Simulation summary

formula  case  theory  remark  result
SiO₂ on (1-100) 4H-SiC  C atom (bonded to 1 H at 1.10 Å and 3 Si at 1.89 Å; bonded to the added H; 3.0 Å into the 4H-SiC from the interface) at interstitial H (charge +1; 2.1 Å into the 4H-SiC from the interface) in a stack  HSE06 ΔSCF  atoms' shifts narrowly missed their lab check; one small model of the interface  core-level C 1s binding-energy shift (relative to the mean line inside the 4H-SiC without the defect) 1.31 eV
pristine β-Ga₂O₃(010)  C atom (in C4H12N2Si; bonded to 3 H and N; C-N 1.49 Å; one of 3 alike) of reacted SiH(NMe2)3 (split into C4H12N2Si (on Ga and O), H (on Ga) and C2H6N (on Ga)), θ = 0.73 nm⁻²  PBEsol ΔSCF on r2SCAN+rVV10 geometries  not checked against measurements; the surface is metastable, as it has a lower form; other products may be lower  core-level C 1s binding-energy shift (relative to C bonded to 3 H and N in gaseous SiH(NMe2)3) 0.25 eV